Relaxed structures from a DFT study of these cases:
- tris(tert-butoxy)(hydroxy)silane adsorbed on a full inhibitor layer of (dimethylamino)trimethylsilane (bound by SiMe3(NMe2) + H* → SiC3H9* + C2H7N; 2.8 per nm²) on amorphous SiO2 with 4.1 OH per nm²
- the reaction OH* + Si(OH)(OtBu)3 → C12H27O4Si* + H2O (Si(OH)(OtBu)3 = tris(tert-butoxy)(hydroxy)silane) at a full inhibitor layer of (dimethylamino)trimethylsilane (bound by SiMe3(NMe2) + H* → SiC3H9* + C2H7N; 2.8 per nm²) on amorphous SiO2 with 4.1 OH per nm²
- the reaction Si(OH)(OtBu)3 → C12H27O4Si* + H* (by O-H scission, and then H2O leaves to the gas; Si(OH)(OtBu)3 = tris(tert-butoxy)(hydroxy)silane) at a full inhibitor layer of (dimethylamino)trimethylsilane (bound by SiMe3(NMe2) + H* → SiC3H9* + C2H7N; 2.8 per nm²) on amorphous SiO2 with 4.1 OH per nm²
- the reaction O-[C3H9Si]* + Si(OH)(OtBu)3 → O-Si(OtBu)3* + [C3H9Si]OH (Si(OH)(OtBu)3 = tris(tert-butoxy)(hydroxy)silane) at a full inhibitor layer of (dimethylamino)trimethylsilane (bound by SiMe3(NMe2) + H* → SiC3H9* + C2H7N; 2.8 per nm²) on amorphous SiO2 with 4.1 OH per nm²
- tris(tert-butoxy)(hydroxy)silane adsorbed on a full inhibitor layer of (dimethylamino)trimethylsilane (bound by SiMe3(NMe2) + H* → SiC3H9* + C2H7N; 2.8 per nm²), less one molecule per cell, on amorphous SiO2 with 4.1 OH per nm²
- the reaction OH* + Si(OH)(OtBu)3 → C12H27O4Si* + H2O (Si(OH)(OtBu)3 = tris(tert-butoxy)(hydroxy)silane) at a full inhibitor layer of (dimethylamino)trimethylsilane (bound by SiMe3(NMe2) + H* → SiC3H9* + C2H7N; 2.8 per nm²), less one molecule per cell, on amorphous SiO2 with 4.1 OH per nm²
- the reaction Si(OH)(OtBu)3 → C12H27O4Si* + H* (by O-H scission; Si(OH)(OtBu)3 = tris(tert-butoxy)(hydroxy)silane) at a full inhibitor layer of (dimethylamino)trimethylsilane (bound by SiMe3(NMe2) + H* → SiC3H9* + C2H7N; 2.8 per nm²), less one molecule per cell, on amorphous SiO2 with 4.1 OH per nm²
- the reaction O-[C3H9Si]* + Si(OH)(OtBu)3 → O-Si(OtBu)3* + [C3H9Si]OH (Si(OH)(OtBu)3 = tris(tert-butoxy)(hydroxy)silane) at a full inhibitor layer of (dimethylamino)trimethylsilane (bound by SiMe3(NMe2) + H* → SiC3H9* + C2H7N; 2.8 per nm²), less one molecule per cell, on amorphous SiO2 with 4.1 OH per nm²

They can include metastable forms and reference structures, such as a clean host or a free molecule. Learned potentials proposed many of the starting structures, and made any amorphous part.

A slab (C21H64O64Si33), relaxed in r2SCAN+rVV10 with the first 34 atoms held:
182
Lattice="12.0481 0 0 -0.1842 12.0409 0 0 0 30" pbc="T T F"
H 6.495 8.504 6
H 1.397 2.37 6.221
H 5.891 4.253 6.189
H 11.44 11.547 6.236
O 0.269 11.591 6.618
O 0.771 2.226 6.933
O 8.161 3.645 7.092
H 10.633 4.226 7.212
Si 6.606 3.958 7.436
Si 6.571 8.685 7.449
Si 0.771 0.764 7.654
O 7.192 10.182 7.744
H 2.94 4.14 7.884
Si 9.444 3.98 8.027
O 5.941 2.668 8.148
O 7.549 7.546 8.092
O 5.076 8.57 8.086
O 2.237 0.405 8.21
O 6.488 5.182 8.481
O 9.145 0.083 8.704
O 11.695 0.874 8.784
O 9.067 5.368 8.81
O 3.884 10.753 8.875
O 9.703 2.679 8.951
Si 7.654 6.183 8.968
Si 7.948 10.878 9.001
Si 3.326 0.06 9.346
Si 10.2 1.178 9.301
Si 4.285 9.267 9.312
O 8.806 9.659 9.647
O 2.968 8.441 9.835
O 6.863 11.426 10.101
O 5.329 9.28 10.562
O 2.308 11.819 10.685
Si 3.016 4.302 9.329
O 3.035 5.898 9.458
O 4.471 1.162 9.662
Si 5.359 2.515 9.659
O 4.379 3.743 9.991
O 1.802 3.614 10.156
O 7.281 6.456 10.512
Si 2.86 7.021 10.573
O 6.541 2.632 10.768
O 10.337 1.096 10.907
Si 9.216 9.47 11.207
O 1.416 6.781 11.272
O 11.737 3.276 11.549
O 10.703 9.998 11.473
O 4.139 7.039 11.586
Si 1.304 3.325 11.673
O 9.006 7.953 11.702
Si 7.118 11.466 11.72
O 9.043 3.178 11.758
Si 10.455 2.368 11.917
Si 7.663 7.079 11.94
Si 4.969 8.41 11.921
Si 7.602 2.452 11.975
Si 2.003 0.299 12.132
O 7.903 0.869 12.075
O 8.211 10.36 12.088
O 1.97 1.933 12.214
O 0.318 11.83 12.357
O 6.409 7.97 12.531
O 1.703 4.582 12.652
Si 1.18 6.131 12.745
Si 11.393 10.629 12.793
O 5.925 11.199 12.788
O 3.982 9.258 12.877
O 7.959 5.942 13.039
O 11.714 6.139 13.329
O 2.754 11.632 13.258
O 10.714 1.866 13.42
O 0.206 9.387 13.373
O 7.08 2.852 13.458
O 1.939 7.213 13.708
O 10.298 11.293 13.803
Si 3.357 10.293 13.958
Si 1.136 8.494 14.355
Si 5.952 11.29 14.436
Si 10.245 0.73 14.475
Si 8.321 6.158 14.613
H 4.307 3.401 14.741
O 9.673 7.056 14.683
O 6.131 0.813 14.83
O 8.708 1.136 14.831
Si 7.294 1.924 14.791
Si 11.205 6.587 14.83
H 6.589 7.525 14.829
H 5.113 4.965 14.933
O 2.262 9.521 14.882
O 4.533 10.721 14.961
O 7.142 10.477 15.134
H 0.758 3.234 15.34
O 8.723 4.792 15.373
O 7.077 6.883 15.356
O 0.099 7.797 15.391
C 4.592 4.167 15.468
H 8.054 4.157 15.711
H 9.843 9.684 15.745
O 11.117 0.761 15.805
H 1.958 2.013 15.792
H 3.67 4.586 15.878
H 10.546 4.811 15.904
O 11.347 5.363 15.89
O 7.076 2.884 16.077
C 1.158 2.654 16.174
H 2.353 6.881 16.702
C 9.345 9.496 16.697
Si 7.65 10.255 16.727
Si 5.654 3.452 16.818
H 1.599 3.367 16.877
H 3.662 8.059 16.934
H 9.322 8.418 16.855
H 4.571 1.223 16.991
Si 11.877 1.638 16.992
H 9.921 3.16 17.141
H 6.258 8.227 17.159
H 8.702 0.494 17.272
C 3.111 7.241 17.402
H 9.963 9.932 17.486
H 6.963 0.394 17.573
H 6.632 5.609 17.557
H 11.316 6.009 17.619
H 3.807 6.424 17.603
C 6.381 9.216 17.601
H 5.411 9.722 17.597
H 1.056 11.757 17.566
C 7.72 11.885 17.628
C 4.779 2.052 17.671
H 0.722 8.602 17.732
C 10.599 2.681 17.854
H 3.822 2.42 18.05
C 6.246 4.711 18.045
H 2.089 9.695 17.996
C 0.567 0.366 18.129
O 11.15 6.484 18.448
C 1.515 8.875 18.43
H 5.343 1.671 18.525
H 9.977 2.064 18.509
H 11.054 3.46 18.471
H 6.679 9.077 18.645
H 11.654 11.775 18.568
H 7.04 4.29 18.668
H 5.431 5.014 18.707
C 2.445 7.697 18.694
H 7.911 11.671 18.685
H 1.138 0.81 18.947
O 1.731 6.551 19.197
H 1.815 2.962 19.33
H 9.792 8.36 19.409
H 4.078 8.914 19.43
H 1.059 9.223 19.359
Si 0.19 6.316 19.644
H 2.753 4.385 19.811
C 3.477 8.062 19.752
H 4.146 7.219 19.937
O 0.107 4.768 20.147
C 2.177 3.538 20.185
H 10.622 9.658 20.285
C 9.956 8.799 20.393
H 9.483 6.1 20.486
H 11.858 2.252 20.676
H 2.972 8.32 20.685
H 2.827 2.896 20.783
O 11.868 7.392 20.805
H 9.001 9.15 20.791
C 0.99 4.026 21.01
C 10.579 7.77 21.33
C 0.17 2.847 21.516
C 9.675 6.548 21.462
H 2.037 5.747 21.812
H 8.718 6.837 21.901
H 11.353 3.205 22.078
H 10.138 5.797 22.104
H 0.771 2.208 22.166
C 1.46 4.893 22.172
H 11.533 9.233 22.592
H 0.606 5.269 22.738
C 10.859 8.381 22.695
H 2.092 4.309 22.844
H 9.933 8.721 23.163
H 11.332 7.646 23.349

A slab (C21H64O64Si33), relaxed in r2SCAN+rVV10 with the first 34 atoms held:
182
Lattice="12.0481 0 0 -0.1842 12.0409 0 0 0 30" pbc="T T F"
H 6.495 8.504 6
H 1.397 2.37 6.221
H 5.891 4.253 6.189
H 11.44 11.547 6.236
O 0.269 11.591 6.618
O 0.771 2.226 6.933
O 8.161 3.645 7.092
H 10.633 4.226 7.212
Si 6.606 3.958 7.436
Si 6.571 8.685 7.449
Si 0.771 0.764 7.654
O 7.192 10.182 7.744
H 2.94 4.14 7.884
Si 9.444 3.98 8.027
O 5.941 2.668 8.148
O 7.549 7.546 8.092
O 5.076 8.57 8.086
O 2.237 0.405 8.21
O 6.488 5.182 8.481
O 9.145 0.083 8.704
O 11.695 0.874 8.784
O 9.067 5.368 8.81
O 3.884 10.753 8.875
O 9.703 2.679 8.951
Si 7.654 6.183 8.968
Si 7.948 10.878 9.001
Si 3.326 0.06 9.346
Si 10.2 1.178 9.301
Si 4.285 9.267 9.312
O 8.806 9.659 9.647
O 2.968 8.441 9.835
O 6.863 11.426 10.101
O 5.329 9.28 10.562
O 2.308 11.819 10.685
Si 3.017 4.302 9.329
O 3.035 5.898 9.462
O 4.47 1.162 9.661
Si 5.358 2.514 9.656
O 4.38 3.743 9.99
O 1.804 3.611 10.154
O 7.291 6.446 10.519
Si 2.856 7.023 10.576
O 6.545 2.631 10.759
O 10.34 1.095 10.906
Si 9.217 9.468 11.206
O 1.409 6.785 11.271
O 11.739 3.28 11.544
O 10.707 9.988 11.476
O 4.134 7.043 11.592
O 9.048 3.184 11.736
Si 1.306 3.328 11.672
O 9.006 7.953 11.705
Si 7.122 11.47 11.718
Si 10.458 2.372 11.909
Si 7.664 7.077 11.948
Si 4.967 8.413 11.923
Si 7.609 2.458 11.962
Si 1.998 0.297 12.132
O 7.905 0.875 12.075
O 8.212 10.363 12.084
O 1.968 1.933 12.212
O 0.313 11.827 12.359
O 6.409 7.973 12.528
O 1.705 4.589 12.647
Si 1.178 6.137 12.747
Si 11.383 10.631 12.798
O 5.926 11.201 12.78
O 3.987 9.264 12.882
O 7.959 5.96 13.07
O 11.717 6.145 13.344
O 2.745 11.632 13.261
O 10.706 1.876 13.415
O 7.095 2.879 13.439
O 0.192 9.398 13.406
O 1.941 7.225 13.701
O 10.27 11.303 13.783
Si 3.357 10.298 13.964
Si 1.138 8.497 14.367
Si 5.948 11.316 14.424
Si 10.231 0.739 14.466
H 4.279 3.41 14.48
H 5.178 4.924 14.642
Si 8.313 6.209 14.643
O 9.685 7.077 14.709
O 6.126 0.844 14.789
O 8.703 1.172 14.841
Si 7.288 1.957 14.777
Si 11.211 6.585 14.849
H 6.631 7.65 14.837
O 2.272 9.519 14.894
O 4.533 10.746 14.958
H 0.616 3.247 15.116
O 7.14 10.518 15.141
C 4.582 4.188 15.187
H 1.89 2.031 15.298
O 7.087 6.985 15.363
O 0.119 7.785 15.411
H 3.673 4.687 15.534
O 8.676 4.862 15.457
O 11.115 0.737 15.788
C 1.169 2.648 15.843
H 8 4.211 15.75
O 11.329 5.344 15.889
O 7.017 2.928 16.048
H 10.478 4.888 16.009
H 9.937 10.063 16.004
H 1.723 3.343 16.478
Si 5.517 3.491 16.635
H 9.317 8.54 16.638
H 4.443 1.251 16.73
Si 0.026 1.58 16.846
C 9.311 9.619 16.78
Si 7.602 10.339 16.752
H 1.409 11.738 17.117
H 6.229 8.295 17.192
H 8.616 0.597 17.298
H 0.403 5.276 17.311
C 4.593 2.084 17.419
H 10.257 3.177 17.41
H 6.432 5.651 17.44
H 6.867 0.486 17.523
H 5.339 9.791 17.516
C 6.313 9.302 17.601
C 7.624 11.985 17.628
H 3.609 2.446 17.722
H 9.784 9.834 17.742
C 0.994 0.309 17.798
H 0.71 7.996 17.845
C 5.922 4.795 17.887
C 10.926 2.515 17.967
O 1.031 5.305 18.054
H 2.971 6.863 18.114
H 1.446 9.549 18.245
H 5.093 1.711 18.316
H 4.994 5.163 18.332
H 8.537 6.709 18.383
H 0.149 11.682 18.355
H 1.679 0.776 18.511
H 10.293 1.815 18.52
H 3.732 8.411 18.525
H 11.461 3.12 18.7
H 6.546 4.4 18.692
C 0.976 8.66 18.668
H 6.545 9.21 18.666
H 7.768 11.792 18.696
C 3.206 7.546 18.932
O 10.9 6.115 19.205
H 0.058 8.962 19.178
H 2.279 3.084 19.338
H 8.918 4.384 19.299
H 9.175 8.108 19.258
C 8.763 7.106 19.375
Si 0.39 5.682 19.504
H 3.873 7.042 19.635
C 1.929 7.98 19.641
H 7.832 7.171 19.942
H 3.018 4.541 20.017
C 9.761 6.204 20.085
O 1.308 6.815 20.225
C 2.594 3.565 20.266
C 9.178 4.808 20.27
O 0.339 4.423 20.536
H 2.756 9.803 20.453
H 0.527 1.819 20.633
H 3.374 2.958 20.729
H 9.904 4.151 20.75
C 2.25 8.903 20.807
H 8.276 4.852 20.884
C 1.4 3.711 21.201
H 10.635 7.787 21.268
H 1.333 9.196 21.321
C 10.174 6.81 21.421
C 0.822 2.344 21.543
H 2.899 8.395 21.522
H 10.891 6.167 21.934
H 1.556 1.736 22.075
H 9.301 6.934 22.065
H 11.988 2.459 22.175
H 2.146 5.466 22.211
C 1.781 4.471 22.465
H 2.559 3.934 23.012
H 0.911 4.575 23.115

A slab (C9H36O60Si32), relaxed in r2SCAN+rVV10 with the first 34 atoms held:
137
Lattice="12.0481 0 0 -0.1842 12.0409 0 0 0 27.5" pbc="T T F"
H 6.495 8.504 6
H 1.397 2.37 6.221
H 5.891 4.253 6.189
H 11.44 11.547 6.235
O 0.269 11.591 6.618
O 0.771 2.226 6.933
O 8.161 3.645 7.092
H 10.633 4.226 7.212
Si 6.606 3.958 7.436
Si 6.571 8.685 7.449
Si 0.771 0.764 7.654
O 7.192 10.182 7.743
H 2.94 4.14 7.884
Si 9.444 3.98 8.027
O 5.941 2.668 8.148
O 7.549 7.546 8.092
O 5.076 8.57 8.086
O 2.237 0.405 8.21
O 6.488 5.182 8.481
O 9.145 0.083 8.704
O 11.695 0.874 8.784
O 9.067 5.368 8.81
O 3.884 10.753 8.875
O 9.703 2.679 8.951
Si 7.654 6.183 8.968
Si 7.948 10.878 9
Si 3.326 0.06 9.347
Si 10.2 1.178 9.301
Si 4.285 9.267 9.312
O 8.806 9.659 9.647
O 2.968 8.441 9.835
O 6.863 11.426 10.101
O 5.329 9.28 10.562
O 2.308 11.819 10.685
Si 3.013 4.302 9.327
O 3.041 5.898 9.452
O 4.472 1.161 9.661
Si 5.356 2.515 9.656
O 4.373 3.74 9.991
O 1.796 3.616 10.148
O 7.29 6.453 10.516
Si 2.86 7.019 10.569
O 6.542 2.638 10.758
O 10.337 1.099 10.907
Si 9.212 9.479 11.212
O 1.414 6.775 11.26
O 10.693 10.014 11.501
O 11.738 3.276 11.556
O 4.138 7.038 11.584
O 9.042 3.187 11.744
Si 1.306 3.326 11.669
O 9.008 7.962 11.704
Si 7.114 11.476 11.719
Si 10.451 2.374 11.916
Si 7.671 7.079 11.943
Si 4.971 8.406 11.919
Si 7.601 2.463 11.965
Si 1.994 0.294 12.13
O 7.899 0.88 12.072
O 8.203 10.368 12.091
O 1.971 1.929 12.2
O 0.31 11.832 12.373
O 6.41 7.963 12.531
O 1.718 4.583 12.642
Si 1.185 6.13 12.737
Si 11.379 10.64 12.827
O 5.916 11.215 12.782
O 3.991 9.258 12.878
O 7.986 5.952 13.046
O 11.728 6.134 13.335
O 2.741 11.624 13.256
O 10.689 1.878 13.423
O 7.071 2.878 13.44
O 0.183 9.396 13.418
O 1.946 7.224 13.685
O 10.298 11.317 13.847
Si 3.353 10.288 13.955
Si 1.134 8.482 14.363
Si 5.928 11.326 14.427
Si 10.21 0.762 14.493
Si 8.352 6.16 14.621
H 4.248 3.526 14.657
O 9.714 7.037 14.718
O 6.085 0.853 14.804
O 8.665 1.152 14.829
Si 7.259 1.953 14.776
H 5.207 5.007 14.771
H 6.632 7.55 14.82
H 1.891 1.814 14.931
Si 11.244 6.54 14.861
O 2.27 9.505 14.882
O 4.52 10.741 14.956
O 7.122 10.535 15.147
H 0.796 3.19 15.159
C 4.613 4.293 15.345
O 8.725 4.791 15.387
O 7.116 6.912 15.355
O 0.135 7.761 15.416
C 1.367 2.416 15.677
H 8.046 4.163 15.713
H 3.74 4.825 15.732
O 11.027 0.86 15.855
H 10.569 4.78 15.929
O 11.389 5.295 15.878
O 7.026 2.919 16.058
H 2.125 2.923 16.277
H 9.284 8.622 16.334
H 9.97 10.244 16.379
H 1.349 11.299 16.546
Si 5.607 3.559 16.735
Si 0.268 1.378 16.757
C 9.23 9.585 16.838
Si 7.533 10.319 16.766
H 4.395 1.396 16.922
H 6.194 8.248 17.119
H 8.544 0.563 17.349
C 0.972 11.906 17.372
H 6.789 0.459 17.537
H 6.731 5.642 17.468
H 5.247 9.701 17.475
C 4.667 2.207 17.601
C 6.236 9.244 17.56
C 7.541 11.955 17.663
H 11.125 3.27 17.83
H 9.52 9.439 17.883
H 2.013 0.14 17.994
H 3.744 2.621 18.015
C 6.188 4.83 17.954
H 0.312 11.275 17.973
C 11.624 2.362 18.176
H 5.236 1.788 18.433
H 5.333 5.272 18.472
H 6.457 9.126 18.625
H 10.902 1.771 18.743
H 6.837 4.378 18.707
H 7.66 11.76 18.733
H 0.368 2.669 18.864

A slab (C21H64O64Si33), relaxed in r2SCAN+rVV10 with the first 34 atoms held:
182
Lattice="12.0481 0 0 -0.1842 12.0409 0 0 0 30" pbc="T T F"
H 6.495 8.504 6
H 1.397 2.37 6.221
H 5.891 4.253 6.189
H 11.44 11.547 6.236
O 0.269 11.591 6.618
O 0.771 2.226 6.933
O 8.161 3.645 7.092
H 10.633 4.226 7.212
Si 6.606 3.958 7.436
Si 6.571 8.685 7.449
Si 0.771 0.764 7.654
O 7.192 10.182 7.744
H 2.94 4.14 7.884
Si 9.444 3.98 8.027
O 5.941 2.668 8.148
O 7.549 7.546 8.092
O 5.076 8.57 8.086
O 2.237 0.405 8.21
O 6.488 5.182 8.481
O 9.145 0.083 8.704
O 11.695 0.874 8.784
O 9.067 5.368 8.81
O 3.884 10.753 8.875
O 9.703 2.679 8.951
Si 7.654 6.183 8.968
Si 7.948 10.878 9.001
Si 3.326 0.06 9.346
Si 10.2 1.178 9.301
Si 4.285 9.267 9.312
O 8.806 9.659 9.647
O 2.968 8.441 9.835
O 6.863 11.426 10.101
O 5.329 9.28 10.562
O 2.308 11.819 10.685
Si 2.975 4.301 9.336
O 2.878 5.885 9.543
O 4.454 1.179 9.661
Si 5.335 2.537 9.65
O 4.364 3.777 9.969
O 1.795 3.535 10.142
O 7.313 6.414 10.531
Si 2.835 7.048 10.634
O 6.51 2.665 10.76
O 10.337 1.072 10.904
Si 9.232 9.472 11.219
O 1.44 6.935 11.448
O 11.701 3.288 11.505
O 4.161 7.026 11.581
O 10.723 9.93 11.618
O 9.021 3.188 11.698
Si 1.268 3.314 11.659
O 9.006 7.956 11.7
Si 7.126 11.485 11.714
Si 10.425 2.38 11.861
Si 4.982 8.404 11.904
Si 7.575 2.488 11.957
Si 7.66 7.086 11.95
Si 2.003 0.249 12.15
O 7.875 0.905 12.056
O 8.245 10.403 12.085
O 1.856 1.883 12.205
O 6.434 8.029 12.467
O 0.406 11.617 12.518
O 1.66 4.598 12.614
Si 1.019 6.118 12.791
O 3.987 9.25 12.835
O 5.935 11.202 12.773
O 11.481 5.909 13.029
Si 11.351 10.54 12.987
O 7.902 6.061 13.162
O 2.86 11.674 13.232
O 10.701 1.883 13.374
O 7.073 2.928 13.432
O -0.103 9.292 13.837
Si 3.394 10.292 13.912
O 10.274 11.356 13.899
O 1.498 7.105 14.01
H 10.392 3.386 14.257
Si 5.934 11.368 14.411
Si 10.185 0.805 14.484
H 1.458 2.2 14.453
O 9.949 4.211 14.499
Si 10.81 5.58 14.49
H 7.438 8.722 14.645
O 6.059 0.902 14.743
H 4.505 3.337 14.689
Si 8.147 6.539 14.719
Si 1.03 8.516 14.708
O 8.64 1.161 14.751
Si 7.255 1.991 14.759
O 2.299 9.5 14.771
O 9.761 6.753 14.858
O 4.558 10.713 14.94
H 5.18 4.939 15.005
O 7.355 7.882 15.108
O 7.171 10.655 15.144
H 1.079 11.572 15.259
C 1.402 2.545 15.486
H 1.026 3.566 15.495
C 4.657 4.098 15.463
O -0.078 5.396 15.607
O 10.964 1.097 15.844
H 3.671 4.43 15.776
H 7.864 4.565 15.751
O 7.589 5.49 15.797
H 2.428 2.552 15.861
H 0.367 6.177 15.951
O 7.098 2.861 16.098
H 2.841 6.459 16.079
H 9.523 8.934 16.112
O 0.511 8.188 16.205
H 10.061 10.601 16.342
C 1.098 11.773 16.333
Si 0.421 1.355 16.501
H 2.149 11.786 16.628
C 9.383 9.83 16.714
H 4.634 1.083 16.85
Si 5.668 3.359 16.841
Si 7.659 10.489 16.755
H 0.621 10.936 16.839
H 4.392 6.562 16.911
H 3.312 7.954 16.917
C 3.344 6.862 16.959
H 6.257 8.476 17.187
H 8.736 0.721 17.32
H 9.878 5.514 17.299
H 2.143 4.414 17.51
H 6.998 0.641 17.621
C 4.753 1.895 17.57
C 6.366 9.466 17.628
H 5.399 9.975 17.562
C 7.926 0.076 17.66
H 9.7 9.586 17.727
H 3.752 2.218 17.87
Si 0.464 8.032 17.851
H 6.168 5.527 17.992
H 8.428 7.372 18.032
H 11.639 2.966 18.126
C 0.119 2.014 18.212
C 6.233 4.467 18.236
H 11.362 5.12 18.184
C 2.702 6.364 18.246
C 10.324 5.43 18.289
O 1.307 6.723 18.277
O 11 7.769 18.333
H 7.29 4.252 18.417
H 3.688 4.449 18.389
C 2.679 4.85 18.354
H 5.242 1.5 18.463
O 1.082 9.4 18.454
H 1.055 2.203 18.744
H 6.612 9.357 18.687
H 7.928 11.875 18.713
H 11.559 1.345 18.821
H 9.781 4.661 18.845
H 11.25 11.153 18.85
H 1.646 11.976 18.848
C 10.238 6.751 19.03
C 8.804 7.257 19.049
H 5.692 4.276 19.165
H 2.161 4.563 19.272
C 3.415 6.976 19.443
H 3.435 8.063 19.357
H 4.446 6.618 19.48
H 2.9 10.902 19.481
H 8.162 6.546 19.574
H 8.744 8.221 19.558
C 1.89 11.283 19.648
C 0.902 10.126 19.695
C 11.514 10.63 19.769
H 10.819 9.8 19.9
H 11.81 6.27 20.434
C 10.769 6.595 20.449
H 2.914 6.699 20.372
H 11.401 11.32 20.608
H 1.874 11.826 20.596
H 0.674 8.302 20.849
H 2.286 9.021 20.946
C 1.221 9.241 20.895
H 10.181 5.844 20.98
H 10.691 7.535 20.998
H 0.936 9.759 21.814

A slab (C21H64O64Si33), relaxed in r2SCAN+rVV10 with the first 34 atoms held:
182
Lattice="12.0481 0 0 -0.1842 12.0409 0 0 0 30" pbc="T T F"
H 6.495 8.504 6
H 1.397 2.37 6.221
H 5.891 4.253 6.189
H 11.44 11.547 6.236
O 0.269 11.591 6.618
O 0.771 2.226 6.933
O 8.161 3.645 7.092
H 10.633 4.226 7.212
Si 6.606 3.958 7.436
Si 6.571 8.685 7.449
Si 0.771 0.764 7.654
O 7.192 10.182 7.744
H 2.94 4.14 7.884
Si 9.444 3.98 8.027
O 5.941 2.668 8.148
O 7.549 7.546 8.092
O 5.076 8.57 8.086
O 2.237 0.405 8.21
O 6.488 5.182 8.481
O 9.145 0.083 8.704
O 11.695 0.874 8.784
O 9.067 5.368 8.81
O 3.884 10.753 8.875
O 9.703 2.679 8.951
Si 7.654 6.183 8.968
Si 7.948 10.878 9.001
Si 3.326 0.06 9.346
Si 10.2 1.178 9.301
Si 4.285 9.267 9.312
O 8.806 9.659 9.647
O 2.968 8.441 9.835
O 6.863 11.426 10.101
O 5.329 9.28 10.562
O 2.308 11.819 10.685
Si 2.973 4.302 9.338
O 2.87 5.886 9.543
O 4.453 1.181 9.661
Si 5.334 2.537 9.65
O 4.366 3.78 9.968
O 1.798 3.529 10.146
O 7.311 6.42 10.527
Si 2.83 7.048 10.637
O 6.51 2.662 10.76
O 10.338 1.073 10.906
Si 9.241 9.473 11.218
O 11.698 3.291 11.498
O 1.438 6.926 11.456
O 4.163 7.023 11.577
O 10.729 9.94 11.619
O 9.017 3.182 11.702
Si 1.265 3.315 11.662
O 9.012 7.956 11.696
Si 7.129 11.478 11.716
Si 10.426 2.382 11.862
Si 7.66 7.093 11.943
Si 4.983 8.402 11.899
Si 7.571 2.484 11.958
O 7.868 0.901 12.062
O 8.257 10.406 12.084
Si 2.015 0.25 12.155
O 1.847 1.881 12.212
O 6.437 8.039 12.461
O 0.435 11.595 12.542
O 1.661 4.592 12.621
Si 1.025 6.116 12.81
O 3.987 9.255 12.82
O 5.954 11.179 12.789
Si 11.359 10.532 12.997
O 11.488 5.895 13.055
O 7.883 6.059 13.149
O 2.9 11.7 13.227
O 10.714 1.885 13.374
O 7.058 2.917 13.432
O -0.122 9.266 13.838
Si 3.408 10.301 13.897
O 10.293 11.365 13.914
O 1.523 7.111 14.008
H 10.331 3.39 14.25
O 9.871 4.219 14.439
Si 5.955 11.34 14.427
Si 10.2 0.818 14.493
H 1.6 2.167 14.518
Si 10.772 5.568 14.493
H 4.405 3.375 14.726
Si 8.102 6.532 14.709
Si 1.037 8.512 14.702
H 7.432 8.726 14.65
O 2.285 9.528 14.727
O 6.075 0.874 14.755
O 8.654 1.18 14.763
Si 7.252 1.982 14.758
O 9.713 6.732 14.875
O 4.574 10.685 14.942
H 5.149 4.941 15.064
O 7.319 7.881 15.097
O 7.194 10.636 15.171
H 1.029 11.459 15.327
C 1.447 2.51 15.542
H 1.026 3.516 15.518
C 4.599 4.113 15.512
O 11.944 5.431 15.593
H 7.725 4.552 15.71
H 3.63 4.48 15.847
O 7.493 5.489 15.765
O 10.975 1.123 15.858
H 2.437 2.575 16
O 7.054 2.858 16.092
H 2.991 6.829 16.078
O 0.558 8.287 16.221
H 9.493 8.765 16.229
H 10.126 10.408 16.184
C 1.029 11.689 16.394
Si 0.438 1.318 16.526
H 11.746 5.84 16.468
H 4.457 1.075 16.745
C 9.434 9.743 16.705
H 2.071 11.646 16.721
Si 5.609 3.298 16.847
H 4.607 6.681 16.769
H 3.783 8.245 16.802
Si 7.738 10.47 16.764
C 3.637 7.167 16.89
H 0.469 10.901 16.899
H 8.863 0.698 17.297
H 9.23 5.299 17.335
H 6.378 8.456 17.287
C 4.686 1.813 17.516
C 8.041 0.072 17.644
H 7.122 0.653 17.583
H 1.853 5.151 17.554
H 10.626 4.263 17.672
C 6.501 9.451 17.713
H 9.81 9.646 17.725
H 5.524 9.945 17.716
O 11.47 6.702 17.845
Si 0.46 7.973 17.815
H 3.736 2.168 17.932
H 6.513 5.293 18.05
C 9.895 4.937 18.118
H 0.177 3.066 18.229
H 3.449 4.711 18.17
C 3.037 6.828 18.247
H 5.221 1.316 18.328
C 0.23 1.977 18.26
C 6.162 4.297 18.319
C 2.598 5.373 18.323
H 8.962 7.454 18.368
O 1.889 7.663 18.488
O -0.13 9.225 18.647
H 8.029 11.889 18.703
H 11.377 1.61 18.754
H 7 3.756 18.768
H 9.301 4.367 18.834
C 10.572 6.099 18.828
H 6.824 9.352 18.754
H 1.089 1.713 18.883
H 1.429 11.462 18.874
H 5.384 4.374 19.079
C 9.519 7.117 19.243
H 10.96 11.5 19.203
H 2.17 5.16 19.304
H 4.931 6.606 19.273
H 4.255 8.236 19.327
H 2.337 10.01 19.332
C 4.007 7.175 19.368
C 1.546 10.697 19.637
H -0.006 4.781 19.7
H 9.965 7.985 19.726
H 8.817 6.648 19.937
C 0.242 9.939 19.853
C 11.387 5.595 20.01
C 11.134 10.901 20.096
H 3.557 6.958 20.339
H 10.219 10.349 20.322
H -0.049 6.387 20.441
H 1.847 11.183 20.567
H 10.718 5.215 20.786
H 1.21 8.281 20.849
H 11.355 11.569 20.932
C 0.394 8.982 21.029
H 11.52 8.427 21.207
H 0.623 9.552 21.932
